We ran r²SCAN on orthorhombic Pd₃Au₃Al (space group Cmmm, No. 65) and found that its average interband ε₂ between 800 and 2500 nm is 31. When tetragonal Mo₂MnSnN (space group P4/mmm, No. 123) is calculated with r²SCAN, the average interband ε₂ between 800 and 2500 nm is 43. When tetragonal Ba₂Zn₂GeSi (space group P4mm, No. 99) is calculated with r²SCAN, the average interband ε₂ between 800 and 2500 nm is 9.8. When tetragonal Th₃AlC₃ (space group P4/mmm, No. 123) is calculated with r²SCAN, the average interband ε₂ between 800 and 2500 nm is 22. When rhombohedral Zr₂AgAl₃ (space group R3̄m, No. 166) is calculated with r²SCAN, the average interband ε₂ between 800 and 2500 nm is 32. We ran r²SCAN on La2NiGe3 (space group P6/mmm) and found that its average interband ε₂ between 800 and 2500 nm is 20. We ran r²SCAN on orthorhombic LaPtAg (space group Pmma, No. 51) and found that its average interband ε₂ between 800 and 2500 nm is 26. We ran r²SCAN on orthorhombic ZrNb₃C₄ (space group Cmmm, No. 65) and found that its average interband ε₂ between 800 and 2500 nm is 17. When orthorhombic ZrZn₅ (space group Cmmm, No. 65) is calculated with r²SCAN, the average interband ε₂ between 800 and 2500 nm is 28. When rhombohedral Ca₃Cu₇Ga₂ (space group R3̄m, No. 166) is calculated with r²SCAN, the average interband ε₂ between 800 and 2500 nm is 55. When monoclinic RhAuAl₂ (space group Cm, No. 8) is calculated with r²SCAN, the average interband ε₂ between 800 and 2500 nm is 24. We ran r²SCAN on tetragonal MgRh₂As (space group P4/mmm, No. 123) and found that its average interband ε₂ between 800 and 2500 nm is 24.